Computed values

Within r²SCAN+rVV10, Ni3In in P63/mmc (at 4 GPa) is found to have a density of states within about 0.2 eV of the Fermi level of 0.834 states/eV per atom, a spin polarisation near the Fermi level of -61.53 % and a largest spin moment on one atom of 0.319 μB.

Within HSE06 hybrid DFT, MgMnSTe in P4/mmm (remark: not the ground state) is found to have a density of states within about 0.2 eV of the Fermi level of 0.040 states/eV per atom, a spin polarisation near the Fermi level of 37.46 % and a largest spin moment on one atom of 4.485 μB.

SnSi3O8 in Immm (-0.75% uniaxial strain along [100]) was studied in r2SCAN meta-GGA, where its mean electron effective mass equals 0.37 m_e.

Au2InBi in P4/mmm, tetragonal (under uniaxial strain of -2.25% in the [100] direction, other dimensions fixed) was studied in rMGGAC, where its calculated band gap equals 0.00 eV.

Within rev-vdW-DF2, GaBNSb in P3m1 (at 4.5 GPa) is found to have a volume of 14.8 Å³/atom.

LaAu4Zn3 in P4/mmm was studied in HSE06 hybrid DFT, where its formation energy equals -0.38 eV/atom.

AgFeSnSe4 in Imma, orthorhombic was studied in TM, where its density of states within about 0.4 eV of the Fermi level equals 0.409 states/eV per atom, its spin polarisation near the Fermi level equals -39.68 % and its largest spin moment on one atom equals 0.976 μB.

MgZn3S3Te in P3m1 was studied in SCAN, where its calculated band gap equals 0.74 eV.

C4Te6 in P21/c, monoclinic was studied in HSE06+D3(BJ), where its onset of strong absorption (10 per μm) equals 1.335 eV, its reflectance at 589 nm equals 39.64 %, its refractive index at 589 nm equals 3.502, its extinction coefficient at 589 nm equals 1.714, its refractive index at 193 nm equals 1.909 and its extinction coefficient at 193 nm equals 1.690.

Within rVV10, Kr (krypton) in Fm-3m, cubic is found to have a shear modulus (Hill average) of 2.69 GPa, a Young's modulus (Hill average) of 6.91 GPa, an elastic constant C11 of 7.34 GPa, an elastic constant C12 of 4.40 GPa and an elastic constant C44 of 4.02 GPa.

HfZrNi2Au in Cmmm, orthorhombic (+2% isotropic strain within the (001) plane) was studied in HSE06 hybrid DFT (remark: doubtful), where its density of states within about 0.2 eV of the Fermi level equals 0.338 states/eV per atom.

Ni3AuAl2 in P6/mmm, hexagonal (same cell size and shape as Ni3AuIn2) was studied in EV93 (remark: doubtful), where its net magnetic moment equals 0.04 μB/atom.

Within HSE06+D3, Xe (xenon) in Im-3m, cubic (P = 1.5 GPa) is found to have a lattice constant a of 4.705 Å, a density of 4.187 g/cm³, a mean distance to the nearest neighbour of 4.074 Å, a shortest distance from Xe to its first shell of neighbours of 4.074 Å, a longest distance from Xe to its first shell of neighbours of 4.074 Å and a change in volume of -28.71 %. Experiment gives Xe (fcc, Fm-3m) at ambient pressure a density of 3.77 g/cm³.

Within r2SCAN meta-GGA, Zn2Si2P3Sb in C2, monoclinic (same cell size and shape as Zn2Si2P3As) is found to have a calculated band gap of 0.99 eV.

Ce2FeGe4 in Amm2 was studied in GGA-PBEsol, where its longest distance from Fe to its first shell of neighbours equals 2.342 Å.

Within HSE06+D3, C6H16CoN10O8 in P-1 (+3.6% biaxial strain in the (001) plane, other dimensions held) is found to have a largest spin moment on one atom of 2.763 μB.